PET-OMat-S (machine-learned potential) run on MgHg2Zn2Te5 in R3m, R3m order with 21% unlike pairs finished: energy relative to the R3m order with 43% unlike pairs = -0.123 meV/atom
GGA-PBEsol run on Al2Ga2BP5 in R3m, R3m order with 14% unlike pairs finished: energy relative to the R3m order with 43% unlike pairs = 1.004 meV/atom
HSE run on Hg3Zn4Te7 in #160, ordered R3m structure with 29% unlike-atom pairs (remark: doubtful: it includes the strain energy of another functional's geometry) finished: energy relative to the R3m order with 43% unlike pairs = 0.446 meV/atom